First-principles data

DFT (PBEsol) gives interstitial C at the coincidence interface of tetragonal MoSi2(110) with β-Si3N4(0001) (areal solute density 1/0.53 nm⁻², commensurate 3:1 surface cells, θ = 29.9°, ε(Si3N4) = 3.1%, 2.8%) (remark: not checked against measurements; an idealized interface, with no sites tried inside the Si3N4) an interstitial segregation energy from bulk MoSi2 at the lowest-energy segregation site (negative if exothermic) of -4.39 eV. RPBE gives H_i at the tetragonal MoSi2(110)/Ta-terminated WC-type TaN(0001) coincidence-lattice interface (areal solute density 1/0.71 nm⁻², commensurate 4:9 surface cells, θ = 0.1°, ε(TaN) = 2.8%, 2.5%) (remark: not checked against measurements; an idealized interface, with no sites tried inside the TaN) an interstitial segregation energy from bulk MoSi2 at the lowest-energy segregation site (negative if exothermic) of -1.06 eV.